Simulation summary

PBEsol ΔSCF on r2SCAN+rVV10 geometries run on (001) facet of monoclinic-phase HfO2, fluorinated to 7.6 bridging F per nm², surface Hf atom (bonded to 4 O and 2 F, and to N of the adsorbate; 1.0 Å below the adsorbate-free surface's top heavy atom) beside intact adsorbed HNMe2, adsorbed at a surface density of 0.95 × 10¹⁴ per cm² (remark: its lab check passed, but had no case like this; one of several forms of this termination; the surface is metastable, as it has a lower form; less sure for a transition metal in a compound) finished: core-level Hf 4f7/2 binding-energy shift (relative to the substrate's own line) = -0.01 eV